Computed values

## orthorhombic Li2In3Ge3 in Imm2, (021) surface
DFT-r2SCAN results
surface energy per unit area: 0.70 J m-2

## orthorhombic CaSnN2 in Pca2_1
r²SCAN+rVV10 results
bulk modulus B: 81 GPa

## rhombohedral W6Mo in R-3m, (10-10) surface
r²SCAN+D4 results
surface energy per unit area: 3.91 J m-2

## chalcopyrite AgInSe2 in I-42d, bands: hse06, direction: fastest, kelvin: 300, field: 20, length: 50
ensemble Monte Carlo (on r²SCAN's valleys corrected by HSE06) results
maximum electron drift velocity: 1.99 10⁷ cm/s
field required for 90% of maximum electron velocity: 8.6 kV/cm
electron ⟨v⟩ over the first 50 nm travelled at F = 20 kV/cm: 1.95 10⁷ cm/s
electron drift mobility in the field direction from Monte Carlo simulation: 2500 cm²/Vs

## rhombohedral CuTi3S6 in R-3, (2-1-13) surface
DFT-r2SCAN results
electron work function: 5.18 eV

## tetragonal Ta2ZnAl5 in P4/mmm
DFT-r2SCAN results
bulk modulus B: 143 GPa

## cubic Au4Cd3Zn in Im-3m
DFT-r2SCAN results
net spin moment: 0.00 μ_B/atom

## Sc4TiO8 in Amm2
DFT-r2SCAN results
electronic part of the relative permittivity at the r²SCAN level: 4.19

## monoclinic Cu2Ti3O8 in C2/m
r²SCAN+U results
density: 4.65 g/cm^3
energy relative to the most stable decomposition products: 85 meV per atom

## orthorhombic SmPd5Ag4 in Cmmm
DFT-r2SCAN results
volume per atom: 17.0 A^3/atom

## monoclinic aluminum niobate in C2/m
DFT-HSE06 results
calculated minimum vertical gap between the valence and conduction bands: 5.37 eV
calculated Eg (with SOC): 5.12 eV

## LiAl2NbN4 in P21, (10-2) surface
DFT-r2SCAN results
remark: may be polar
surface energy per unit area: 1.86 J m-2

## rhombohedral HgBe4TeSe3 in R3m, temperature: 300
Boltzmann equation in r²SCAN results
direction-averaged lattice contribution to the thermal conductivity at room temperature from Boltzmann transport theory at the r2SCAN level: 12.98 W/(m·K)
lowest directional κL at room temperature (r2SCAN): 3.51 W/(m·K)
κL,max/κL,min (r2SCAN, 300 K): 5
mode-averaged phonon linewidth normalized by frequency at room temperature with the r2SCAN meta-GGA: 0.8 %
relative coherence contribution to the lattice thermal conductivity at room temperature (BTE, r2SCAN): 0.62 %

## trigonal AlSnAsO6 in P312
DFT-r2SCAN results
ΔHf: -2.06 eV/atom

## trigonal MgWSiO6 in P312
DD-r²SCANH with spin-orbit coupling results
excess of the smallest direct bandgap over the fundamental bandgap at the DD-r2SCANH level: 0.45 eV

## KMgHF2 in P63/mmc
r²SCAN+rVV10 results
ΔHf: -2.52 eV/atom

## monoclinic KTlMoO4 in C2/m, (20-1) surface
r²SCAN+rVV10 results
surface energy per unit area: 0.21 J m-2

## tetragonal SnGe2O6 in P4_2/mnm
DFT-r2SCAN results
density: 6.51 g/cm^3
energy relative to the most stable decomposition products: 36 meV per atom
cohesive energy: 4.92 eV/atom

## LuScNi4B4C2 in P4/mmm
DFT-r2SCAN results
ΔHf: -0.54 eV/atom

## Sc2CdC in P4/nmm
DFT-PBEsol results
density: 5.24 g/cm^3
energy relative to the most stable decomposition products: 72 meV per atom
electronic DOS g(EF): 0.47 per eV per atom

## orthorhombic Ga2SeS2 in Imm2
r²SCANh results
ΔHf: -0.80 eV/atom

## MgMo2N2S2 in P-3m1
DFT-HSE06 results
volume per atom: 14.0 A^3/atom

## monoclinic Se11S in C2
r²SCAN+rVV10 results
ΔHf: 0.01 eV/atom

## orthorhombic Hg3SeS2 in Pnma, (010) surface
r²SCAN+rVV10 results
surface energy per unit area: 0.18 J m-2